boron-doped diamond (Fd-3m, 1.56% of C sites substituted, 2.8×10²¹ cm⁻³), periodic dopants in charge state q = 0, undoped lattice parameters from r2SCAN, w/o SOC
functional: LAK on r2SCAN geometries
remark: the same calculation in HSE06 missed its lab check
theoretical E$_g$(doped) − E$_g$(undoped), taken between host-like band edges: -0.132 eV